* hexagonal CdS in P63mc, wurtzite, uniaxial tension along [2-1-10], all other stress components relaxed: PBEsol (remark: not checked against measurements) engineering tensile strain at the peak stress 20 %
* reaction Ni(CH3NC(CH3)NCH2)(Me-amd)* → Ni(Me-amd)* + CH3NC(CH3)NCH2* on Al-terminated NiAl(100), Me-amd: N,N'-dimethylacetamidinate: r2SCAN+rVV10//rev-vdW-DF2 (remark: the same calculation in rev-vdW-DF2 missed its lab check; an earlier saddle may be higher) activation barrier from the adsorbed reactant 1.02 eV
* amorphous In-Ga-Zn oxide (In:Ga:Zn = 2:3:1), Ga atom (bonded to 4 O; 3.77 Å from the defect) at interstitial H (charge -1; as H on metal; nearest metals Ga at 1.7 Å, In at 2.2 Å, Ga at 2.8 Å, Zn at 2.9 Å and In at 3.0 Å): LAK on r2SCAN geometries (remark: such values missed their lab check; a learned potential made the glass; usually not the lowest form at this charge; includes a lasting rearrangement of the glass) quadrupole coupling C_Q of ⁷¹Ga 17.7 MHz
* C in Fd-3m, Sn on C's site next to interstitial C, charge +1, Cs symmetry, further mode above the host's phonon bands: the 4th highest of 4 calculated, largest on a C with 4 C as neighbours: r2SCAN (remark: the defect has a further local mode, which wasn't calculated) harmonic wavenumber 1381 cm-1
* sapphire (Al2O3), hydrogen incorporated on the oxygen sublattice (HO), orientational average, spin-1/2 defects of charge -2 at 1×10²⁰ cm⁻³, off-site H in a vacancy-interstitial-type geometry, free-carrier scattering omitted: HSE06 (partly with r2SCAN force constants) + T-matrix and Boltzmann transport (remark: the same calculation in r2SCAN missed its lab check on dopants that give free carriers; the defect's scattering is probably a little low; leaves out scattering by the defect's spin or reorientation) lattice thermal conductivity at 200 K 37.1 W/(m K), lattice thermal conductivity at 400 K 18.9 W/(m K), lattice thermal conductivity at 600 K 13.4 W/(m K)
* otherwise H-terminated Ge(001)-(2×1), reaction GeCl3* + H* → GeCl2* + HCl(g) (elimination from an adsorbed fragment; the group's Cl leaves with the other site's H) at neighbouring atoms of two dimers in one row (Ge-GeCl3 and Ge-H), 2.56 nm² slab cell: r2SCAN+rVV10 (remark: the path's product lies well above the lowest) zero-point correction to the reaction energy (to the separated products) -0.08 eV
* indium gallium oxide (amorphous, 2 In per 1 Ga), O atom (neighbours Ga at 1.87 Å (which has 4 O), Ga at 1.92 Å (5 O), In at 2.10 Å (6 O); 2.48 Å from the defect) at an O vacancy (charge +2; the missing O was bonded to 1 In and 2 Ga; nearest metals Ga at 2.1 Å, In at 2.2 Å, Ga at 2.6 Å, Ga at 2.8 Å and In at 3.6 Å): HSE06 ΔSCF on r2SCAN geometries (remark: not checked against measurements; a learned potential made the glass; includes a lasting rearrangement of the glass; without the cell's charged background, about 0.2 eV higher per unit of positive charge) core-level O 1s binding-energy shift (relative to its element's mean in the defect-free film) 0.48 eV
* Ge diffusion along the Σ11 [1-10] symmetric tilt boundary with a (113) boundary plane in fcc Ir: PBEsol (remark: the same calculation in r2SCAN missed its lab check) energy of the substitutional Ge above the most stable state of Ge there 0.00 eV, energy of the pair of substitutional Ge and a vacancy on Ir sites above the most stable state of Ge there 1.25 eV